DFT results

[r2SCAN+rVV10] Bi8Sn3 (space group P-1): ⟨q_Bader⟩(Sn) = 0.07 e, ⟨q_Bader⟩(Bi) = -0.02 e
[r2SCAN meta-GGA] NiFe3Zr2 (space group R-3m): formation energy = -0.21 eV/atom
[r2SCAN meta-GGA] Ga2In2Pd3 (space group Immm): Ga 4s orbital occupancy per atom = 1.1, EF-referenced center of mass of the occupied Ga 4s partial DOS = -6.78 eV, Ga 4p orbital occupancy per atom = 2.0, EF-referenced center of mass of the occupied Ga 4p partial DOS = -3.76 eV
[r2SCAN meta-GGA] AlCu6Hf (space group Pmm2): colour parameter L* = 79, CIELAB a* = 1, b* = 3, metric chroma C*ab = 3
[r2SCAN meta-GGA] Ga12NiSc4 (space group Im-3m): spectral reflectance R(λ) at 450 nm = 61 %, spectral reflectance R(λ) at 550 nm = 62 %, spectral reflectance R(λ) at 633 nm = 61 %, spectral reflectance R(λ) at 650 nm = 62 %
[r2SCAN meta-GGA] Sn2Al3RuY3 (space group P-62m): unscreened plasma frequency = 1.57 eV, vF,rms = 2.67 ×10⁵ m/s, product of electrical resistivity ρ and carrier mean free path λ = 60.3 ×10⁻¹⁶ Ω m², minimum unscreened plasma frequency = 1.52 eV, maximum plasma frequency = 1.59 eV, best-axis ρλ = 59.6 ×10⁻¹⁶ Ω m²
[r2SCAN+U] ThCr2KO8 (space group C2): mean atomic volume = 18.4 Å3/atom
[r2SCAN meta-GGA] Pt2AgSe4 (space group Fd-3m): average atomic basin volume of silver from Bader analysis = 24.3 Å^3, average atomic basin volume of platinum from Bader analysis = 18.5 Å^3, average atomic basin volume of selenium from Bader analysis = 23.7 Å^3